At the DFT (r2SCAN) level, an O atom (bonded to 2 In and 1 Ga; 2.82 Å from the defect) at an O vacancy (charge 0; the missing O was bonded to 2 In and 1 Ga; nearest metals Ga at 1.4 Å, In at 1.7 Å, In at 2.3 Å, Ga at 3.3 Å and Zn at 3.8 Å) in low-density a-InGaZnO4 model with ρ = 4.75 g·cm⁻³ (remark: such values missed their lab check; a learned potential made the glass) shows a quadrupole coupling C_Q of ¹⁷O of 5.20 MHz and a field-gradient asymmetry η of 0.23.

According to DFT (r2SCAN), an interstitial copper atom in monoclinic hafnium oxide (remark: the spin is unsure; a lower state may be missing) has a unpaired electrons (charge +3) of 0.0, a unpaired electrons (charge +2) of 1, a unpaired electrons (charge +1) of 0.0, a unpaired electrons (charge -1) of 0.0 and a local moment on the Cu atom (charge +2, in its PAW sphere) of 0.55 μB.

At the r2SCAN+rVV10 level, Rh_2 cluster on the clean TiN(100) surface (minimum-energy surface-parallel geometry) shows a shortest Rh-Rh distance within the cluster of 2.63 Å, a shortest distance to a surface N atom of 1.92 Å, a net Bader charge on the cluster of -0.86 e, a net Hirshfeld spin moment on the cluster of 0.4 μB and an adhesion energy against the free cluster frozen in this shape (positive if bound) of 6.22 eV.

According to optB88-vdW//rev-vdW-DF2, the reaction MoO2Br2(g) + 2/3 NH3(g) → Mo(s) + 1/3 N2(g) + O2(g) + 2 HBr(g) (remark: this method missed its lab check, putting depositions too far uphill) has an electronic reaction energy of 6.26 eV, a reaction free energy with each gas at 1 bar (200 °C) of 5.00 eV, a reaction free energy with each gas at 1 bar (300 °C) of 4.79 eV and a reaction free energy with each gas at 1 bar (400 °C) of 4.58 eV.

At the transition-state theory on r2SCAN+rVV10 level, the reaction SiH2CH3* → SiH2* + CH3* (decomposition of an adsorbed fragment; the group's CH3 moves to a surface Ge atom that is two bonds from its site, and its Si atom bonds to a surface Ge atom that is two bonds from its site) at the two atoms of one dimer (Ge-SiH2CH3 and Ge-H) on otherwise clean silicon (001)-(2×1) surface whose top atomic layer is germanium (slab model with a 2.36 nm² lateral cell) (remark: this method missed its lab check on barriers; a state with two lone dangling bonds may have a lower, spin-polarized form; a structure isn't fully relaxed) shows a log10 of the rate constant of crossing the barrier in s⁻¹ (400 °C) of -0.3, a log10 of the rate constant of crossing the barrier in s⁻¹ (600 °C) of 2.5, a log10 of the rate constant of crossing the barrier in s⁻¹ (800 °C) of 4.2 and a log10 of the rate constant of crossing the barrier in s⁻¹ (1000 °C) of 5.4.

At the RPBE ΔSCF on r2SCAN+rVV10 geometries level, a surface Ru atom (bonded to 9 Ru, and to N of the adsorbate; 1.2 Å below the adsorbate-free surface's top heavy atom) beside intact adsorbed N2H4 on 0.25 ML O(hcp)/Ru(0001)-(2×2) (θ = 0.99 nm⁻²) shows a core-level Ru 3d5/2 binding energy (from the Fermi level, calibrated to one measured line) of 279.73 eV and a core-level Ru 3d5/2 binding-energy shift (relative to the substrate's own line) of -0.27 eV.

At the HSE06 ΔSCF on r2SCAN+rVV10 geometries level, a surface O atom (bonded to 5 Al; 2.1 Å below the adsorbate-free surface's top heavy atom; one of 3 alike) beside reacted GeCl4 (split into Cl3Ge (on Al and O) and Cl (on Al)) on bare, unpassivated (0001) surface of the α polymorph of Al2O3 (θ = 0.73 nm⁻²) (remark: its lab check passed, but had no case like this; other products may be lower) shows a core-level O 1s binding energy (from the vacuum level of the adsorbate-free surface, calibrated to one measured line) of 535.80 eV and a core-level O 1s binding-energy shift (relative to the substrate's own line) of 0.57 eV.

At the transition-state theory on r2SCAN+rVV10 level, the reaction O-H* + RuCp2 → O-Ru(C5H5)* + CpH (RuCp2 = bis(cyclopentadienyl)ruthenium) at a full inhibitor layer of bis(dimethylamino)dimethylsilane (bound by SiMe2(NMe2)2 + H* → SiC4H12N* + C2H7N; 2.1 per nm²), less one molecule per cell, on non-crystalline SiO2 with 4.1 surface OH groups per square nanometer (1.45 nm² surface unit cell, gas-phase pressure of 10 Pa) (remark: not checked against measurements; one patch of a glass that a learned potential made; the reference layer relaxed to a lower form; the slab has a lower form; with estimated vibrations) shows a log10 of the rate constant of desorption of the gaseous product in s⁻¹ (250 °C) of 6.9 and a log10 of the reaction probability per collision (250 °C) of -21.0.

According to HISS, a hydrogen–antimony defect pair (H_i–Sb_Si) in silicon (μ_tot(q = +2) = 0 μB, μ_tot(q = +1) = 1 μB) (remark: one charge is never the lowest (negative U); the pair isn't bound at some charges; from an extrapolated curve; such barriers missed their lab check, and real ones can be far lower) has a classical capture barrier from the configuration-coordinate curves (electron capture at charge +2) of 0.63 eV and a classical capture barrier from the configuration-coordinate curves (hole capture at charge +1) of 2.24 eV.

At the LC-ωPBE-D3(BJ)/SMD//B3LYP-D4 level, the Mo–O bond-breaking reaction in the etching of MoO3 by aqueous HF2⁻ with NH4⁺, modeled by the MoO2(OH)-OMoO2OH cluster (pathway with the new ligand coordinating to the metal first, 3 additional explicit waters, preformed etchant complex at 1 mol/L) (remark: this method missed its lab check; includes the metal's uptake of water; the metal may hold too few waters; forms with a further bridge, which can be much lower, were left out) shows a Gibbs energy of the reactant complex relative to the separated reactants (25 °C) of -1.0 kJ/mol, a Gibbs energy of the first transition state relative to the separated reactants (Mo-F forms and H transfer, 25 °C) of 16.3 kJ/mol, a Gibbs energy of the intermediate relative to the separated reactants (with the bond whole and a new group other than water on the metal, 25 °C) of -4.5 kJ/mol and a Gibbs energy of the product complex relative to the separated reactants (25 °C) of 8.2 kJ/mol.

At the ωB97M-V/SMD//B3LYP-D4 with 12 explicit outer waters level, aqueous [Hf(SO4)(H2O)7]²⁺ (square antiprismatic, singlet, ligand bound by 1 sulfuryl O; ligand, in any protonation state: sulfate) shows a total intrinsic atomic orbital charge on the outer waters of 0.79 e.

According to HSE06 + Boltzmann transport with a constant mean free path, Ni3Te2 (space group #11) (DFT-r2SCAN optimised structure, b0 < a0 < c0) (remark: not checked against measurements) has a transverse orbital magnetoresistance Δρ/ρ (averaged over three axes, with field times mean free path at 100 T nm) of 2.2 %, a transverse orbital magnetoresistance Δρ/ρ (averaged over three axes, with field times mean free path at 1000 T nm) of 54 %, a longitudinal orbital magnetoresistance Δρ/ρ (averaged over three axes, with field times mean free path at 100 T nm) of 1.1 % and a longitudinal orbital magnetoresistance Δρ/ρ (averaged over three axes, with field times mean free path at 1000 T nm) of 25 %.

At the DFT-PBEsol level, SrRu2Ge2 (space group #139) (r2SCAN-optimized geometry) shows a product ρλ of resistivity and mean free path (constant mean free path, along a) of 25.8 ×10⁻¹⁶ Ω m², a product ρλ of resistivity and mean free path (constant mean free path, along c) of 28.6 ×10⁻¹⁶ Ω m² and a product ρλ of resistivity and mean free path (constant mean free path, from the conductivity's mean over directions) of 26.7 ×10⁻¹⁶ Ω m².

According to r2SCAN on r2SCAN+rVV10 geometries, a Pca2_1 Hf0.5Zr0.5O2 (001) slab in vacuum (6 cation layers) (polar axis c, Hf and Zr in alternate planes, at +3% biaxial strain, with 1 × (OH⁻ added on the positive face and H⁺ added on the negative face) per 28 Å² cell) (remark: not checked against measurements; includes the effect of the field from its faces' net charge) has an excess energy per surface area (mean of both faces, relative to the equally strained crystal and free H2O at 0 K) of 1.239 J/m² and an energy relative to the bulk monoclinic (P21/c) phase without strain and free H2O at 0 K of 483.4 meV per cation.

According to hybrid DFT (HSE06), rhenium substituting for gallium in gallium nitride (μ_tot(q = +3) = 1 μB, μ_tot(q = +2) = 2 μB) has a transition level above valence band (+3/+2) of 0.47 eV and a transition level below conduction band (+3/+2) of 2.74 eV.

At the DFT (r2SCAN) level, a Zn atom (bonded to 4 O; 3.33 Å from the defect) at an O vacancy (charge 0; the missing O was bonded to 1 In and 3 Zn; nearest metals Zn at 1.7 Å, Zn at 1.8 Å, Zn at 2.1 Å, In at 2.2 Å and Zn at 2.9 Å) in amorphous In-Zn oxide (In:Zn = 1:5) (remark: such values missed their lab check; a learned potential made the glass; it may ionize in a larger cell) shows a quadrupole coupling C_Q of ⁶⁷Zn of 29.8 MHz and a field-gradient asymmetry η of 0.56.

According to DFT (r2SCAN), S substituting for Ni at the Σ5 (210)[001] symmetric tilt grain boundary in CsCl-type NiAl (1.36 solute atoms per nm²) (remark: not checked against measurements) has a segregation energy from the same sort of site in bulk NiAl (negative if bound) (most stable site) of -1.49 eV.

At the rev-vdW-DF2 level, *Al(C2H5)F2 → *Al(C2H5)F + *F on Al3Ta(110) (Al-terminated) (remark: this method puts whole depositions too far uphill) shows a reaction energy (each species adsorbed separately) of 0.73 eV.

At the scalar-relativistic PBE0 level, a single gas-phase pair of neutral As and Pd atoms (state: lowest found, energy reference: free atoms) (remark: not checked against measurements) shows an interaction energy (0.7 Å apart) of 704.9 eV, an interaction energy (0.8 Å apart) of 434.1 eV, an interaction energy (0.9 Å apart) of 272.6 eV, an interaction energy (1 Å apart) of 169.9 eV, an interaction energy (1.1 Å apart) of 104.0 eV and an interaction energy (1.2 Å apart) of 63.58 eV.

At the DD-r2SCAN level, an oxygen–boron defect pair (O_C–B_Si) in 4H-silicon carbide (minimum-energy configuration at every charge state) (remark: not checked against measurements) shows a relaxation volume (charge +1, Fermi level at the valence band top) of -6.5 Å³, a relaxation volume (charge +1, Fermi level at the conduction band bottom) of -6.1 Å³, a slope of the formation energy with tensile biaxial strain in the (001) plane (charge +1, Fermi level at the valence band top) of 83 meV/%, a slope of the formation energy with tensile strain under uniaxial stress along [100] (charge +1, Fermi level at the valence band top, minimum over orientations) of -12 meV/% and a slope of the formation energy with tensile strain under uniaxial stress along [100] (charge +1, Fermi level at the valence band top, maximum over orientations) of 122 meV/%.

At the HSE06 on r2SCAN geometries level, an O atom (bonded to 1 In and 3 Zn; 3.22 Å from the defect) at an O vacancy (charge +2; the missing O was bonded to 3 In and 1 Zn; nearest metals In at 2.1 Å, In at 2.2 Å, Zn at 2.3 Å, In at 2.7 Å and Zn at 3.2 Å) in a-InZnO (In:Zn = 2:1) (remark: such values missed their lab check; a learned potential made the glass; includes a lasting rearrangement of the glass; the sign means little, as η is near 1) shows a quadrupole coupling C_Q of ¹⁷O of 2.17 MHz.

According to rev-vdW-DF2, Ni3Si (space group Pm-3m) has a shortest Ni-Ni distance of 2.469 Å and a shortest Ni-Si distance of 2.469 Å.

According to DFT (r2SCAN), vacancy-compensated Mn-doped HfO2 (monoclinic, P21/c) with 3.12% Mn on cation sites and 1.56% vacancies on O sites (stress-free, Hf31MnO63 SQS supercell, one configuration) (remark: not checked against measurements) has a mean optical permittivity of 4.53.

At the transition-state theory on optB88-vdW//r2SCAN+rVV10 level, the reaction C4H7O* + H2 → butanal + H* at a full inhibitor layer of butanal (bound by butanal → C4H7O* + ½ H2; 4.0 per nm²) on bare W(110) (1.48 nm² cell, gas at 10 Pa) (remark: r2SCAN+rVV10 missed its lab check on layers' densities and losses; a lower path may exist; the saddle may be that of another motion) shows a Arrhenius activation energy of the reaction from the adsorbed state (250 °C) of 1.19 eV, a log10 of the rate constant of the reaction from the adsorbed state in s⁻¹ (250 °C) of -0.3, a log10 of the reverse rate constant in s⁻¹ (250 °C) of -3.6 and a log10 of the reaction probability per collision (250 °C) of -13.5.